When the Ir1 Mn1 Mo1 Si1(110) surface [F-43m, #216] (4.2 Å slab) is calculated with DFT-r2SCAN (remark: doubtful), the electronic density of states near the Fermi level (within about 0.2 eV) is 0.631 states/eV per atom, the spin polarization ratio near the Fermi energy is 7.94 % and the maximum spin magnetic moment on a single atom is 3.852 Bohr magnetons.
When the Al1 Mg2 Pd1(0001) surface [P6_3/mmc, #194] (8.6 Å slab) is calculated with rev-vdW-DF2, the electronic density of states near the Fermi level (within about 0.2 eV) is 0.320 states/eV per atom.